Calculated properties

HgYBr$_3$ in #147, gap: HSE06, wavelength: 589, thickness: 500
functional: r²SCAN+rVV10 with independent particles and HSE06's gap, where absorption reaches 1 per μm
remark: by direct transitions alone, 0.54 eV above the indirect gap
photon energy at which absorption reaches 1 per μm: 2.23 eV

GaZn$_2$SbN$_4$ in #31, gap: HSE06, wavelength: 589, thickness: 500
functional: r²SCAN+D4 with independent particles and HSE06's gap, where absorption reaches 1 per μm
photon energy at which absorption reaches 1 per μm: 1.90 eV

TiOI in Pmmn, gap: HSE06, wavelength: 589, thickness: 500
functional: r²SCAN+U+rVV10 with independent particles and HSE06's gap, where absorption reaches 1 per μm
remark: by direct transitions alone, 0.78 eV above the indirect gap
photon energy at which absorption reaches 1 per μm: 2.52 eV

λ-LaBO$_3$, gap: HSE06, wavelength: 589, thickness: 500
functional: r²SCAN with independent particles and HSE06's gap, where absorption reaches 1 per μm
remark: by direct transitions alone, 0.11 eV above the indirect gap
photon energy at which absorption reaches 1 per μm: 6.79 eV

Zn$_4$RbP$_3$ in #123, gap: HSE06, wavelength: 589, thickness: 500
functional: r²SCAN with independent particles and HSE06's gap, where absorption reaches 1 per μm
remark: 1.33 eV above the gap
photon energy at which absorption reaches 1 per μm: 2.30 eV

MgIn2Se4 in R-3m, gap: G0W0, wavelength: 589, thickness: 500
functional: r²SCAN with independent particles and G0W0's gap, where absorption reaches 1 per μm
photon energy at which absorption reaches 1 per μm: 1.91 eV

TiCs$_2$S$_3$ in #63, gap: HSE06, wavelength: 589, thickness: 500
functional: r²SCAN+rVV10 with independent particles and HSE06's gap, where absorption reaches 1 per μm
photon energy at which absorption reaches 1 per μm: 2.23 eV

CdSeO$_3$ in #62, gap: HSE06, wavelength: 589, thickness: 500
functional: r²SCAN with independent particles and HSE06's gap, where absorption reaches 1 per μm
remark: by direct transitions alone, 0.53 eV above the indirect gap
photon energy at which absorption reaches 1 per μm: 5.22 eV

AlLuO$_3$ perovskite, gap: G0W0, wavelength: 589, thickness: 500
functional: r²SCAN with independent particles and G0W0's gap, where absorption reaches 1 per μm
photon energy at which absorption reaches 1 per μm: 8.78 eV

ThCu$_2$BaSe$_4$ in #12, gap: HSE06, wavelength: 589, thickness: 500
functional: r²SCAN+rVV10 with independent particles and HSE06's gap, where absorption reaches 1 per μm
remark: by direct transitions alone, 0.55 eV above the indirect gap
photon energy at which absorption reaches 1 per μm: 2.07 eV

SnSc$_2$Rb$_2$Se$_5$ in #11, gap: HSE06, wavelength: 589, thickness: 500
functional: r²SCAN+rVV10 with independent particles and HSE06's gap, where absorption reaches 1 per μm
photon energy at which absorption reaches 1 per μm: 1.70 eV

TaGaO$_4$ in #65, gap: HSE06, wavelength: 589, thickness: 500
functional: r²SCAN with independent particles and HSE06's gap, where absorption reaches 1 per μm
photon energy at which absorption reaches 1 per μm: 4.27 eV

Na3Lu5Au2O10 in R-3m, gap: HSE06, wavelength: 589, thickness: 500
functional: r²SCAN with independent particles and HSE06's gap, where absorption reaches 1 per μm
photon energy at which absorption reaches 1 per μm: 3.70 eV

ULuO$_4$ in #127, gap: HSE06, wavelength: 589, thickness: 500
functional: r²SCAN with independent particles and HSE06's gap, where absorption reaches 1 per μm
remark: by direct transitions alone, 0.16 eV above the indirect gap
photon energy at which absorption reaches 1 per μm: 3.20 eV

Ba$_3$As$_2$O$_8$ in #166, gap: HSE06, wavelength: 589, thickness: 500
functional: r²SCAN with independent particles and HSE06's gap, where absorption reaches 1 per μm
remark: by direct transitions alone, 0.33 eV above the indirect gap
photon energy at which absorption reaches 1 per μm: 6.61 eV

ErS$_2$ in #14, gap: HSE06, wavelength: 589, thickness: 500
functional: PBE with independent particles and HSE06's gap, where absorption reaches 1 per μm
remark: by direct transitions alone, 1.57 eV above the indirect gap
photon energy at which absorption reaches 1 per μm: 2.59 eV

Ge$_2$Sb$_2$Te$_5$ in #156, gap: HSE06, wavelength: 589, thickness: 500
functional: r²SCAN with independent particles and HSE06's gap, where absorption reaches 1 per μm
photon energy at which absorption reaches 1 per μm: 0.42 eV

InCl in #63, gap: HSE06, wavelength: 450, thickness: 500
functional: r²SCAN+rVV10 with independent particles and HSE06's gap, where absorption reaches 1 per μm
remark: by direct transitions alone, 0.40 eV above the indirect gap
photon energy at which absorption reaches 1 per μm: 1.83 eV

ZnSO$_4$ in #82, gap: HSE06, wavelength: 589, thickness: 500
functional: r²SCAN with independent particles and HSE06's gap, where absorption reaches 1 per μm
remark: by direct transitions alone, 0.72 eV above the indirect gap
photon energy at which absorption reaches 1 per μm: 7.41 eV

Se6Br3Cl in P1, gap: HSE06, wavelength: 589, thickness: 500
functional: r²SCAN+D4 with independent particles and HSE06's gap, where absorption reaches 1 per μm
remark: by direct transitions alone, 0.11 eV above the indirect gap
photon energy at which absorption reaches 1 per μm: 1.72 eV

Fr$_2$GeH$_6$ in #225, gap: HSE06, wavelength: 589, thickness: 500
functional: r²SCAN with independent particles and HSE06's gap, where absorption reaches 1 per μm
remark: by direct transitions alone, 1.72 eV above the indirect gap
photon energy at which absorption reaches 1 per μm: 4.03 eV

RuRbBr$_6$ in #166, gap: HSE06, wavelength: 589, thickness: 500
functional: r²SCAN+rVV10 with independent particles and HSE06's gap, where absorption reaches 1 per μm
remark: by direct transitions alone, 0.25 eV above the indirect gap
photon energy at which absorption reaches 1 per μm: 1.04 eV

AlGaGe$_2$Te$_2$ in #160, gap: HSE06, wavelength: 808, thickness: 500
functional: r²SCAN with independent particles and HSE06's gap, where absorption reaches 1 per μm
remark: 0.53 eV above the gap
photon energy at which absorption reaches 1 per μm: 1.66 eV

NiSr$_2$H$_4$ in #15, gap: HSE06, wavelength: 480, thickness: 500
functional: r²SCAN with independent particles and HSE06's gap, where absorption reaches 1 per μm
remark: by direct transitions alone, 0.05 eV above the indirect gap
photon energy at which absorption reaches 1 per μm: 1.89 eV

SnMgLi$_2$Se$_4$ in #7, gap: HSE06, wavelength: 589, thickness: 500
functional: r²SCAN+rVV10 with independent particles and HSE06's gap, where absorption reaches 1 per μm
photon energy at which absorption reaches 1 per μm: 2.91 eV

PdZnTeO$_6$ in #149, gap: HSE06, wavelength: 589, thickness: 500
functional: r²SCAN with independent particles and HSE06's gap, where absorption reaches 1 per μm
remark: by direct transitions alone, 0.36 eV above the indirect gap
photon energy at which absorption reaches 1 per μm: 3.51 eV

inverse spinel In$_2$MgS$_4$ in #74, gap: G0W0, wavelength: 450, thickness: 500
functional: r²SCAN with independent particles and G0W0's gap, where absorption reaches 1 per μm
photon energy at which absorption reaches 1 per μm: 2.53 eV

CsMgP in P4/nmm, gap: HSE06, wavelength: 589, thickness: 500
functional: r²SCAN+rVV10 with independent particles and HSE06's gap, where absorption reaches 1 per μm
remark: by direct transitions alone, 0.25 eV above the indirect gap
photon energy at which absorption reaches 1 per μm: 2.22 eV

SnCa$_5$Br$_6$ in #12, gap: HSE06, wavelength: 589, thickness: 500
functional: r²SCAN+rVV10 with independent particles and HSE06's gap, where absorption reaches 1 per μm
photon energy at which absorption reaches 1 per μm: 1.89 eV

CuLaOS in #129, gap: HSE06, wavelength: 589, thickness: 500
functional: r²SCAN with independent particles and HSE06's gap, where absorption reaches 1 per μm
photon energy at which absorption reaches 1 per μm: 3.01 eV

magnesiochromite (Cr$_2$MgO$_4$), gap: HSE06, wavelength: 589, thickness: 500
functional: r²SCAN+U with independent particles and HSE06's gap, where absorption reaches 1 per μm
photon energy at which absorption reaches 1 per μm: 5.10 eV

BiTeCl in P3m1, gap: HSE06, wavelength: 589, thickness: 500
functional: r²SCAN+D4 with independent particles and HSE06's gap, where absorption reaches 1 per μm
remark: by direct transitions alone, 0.28 eV above the indirect gap
photon energy at which absorption reaches 1 per μm: 2.17 eV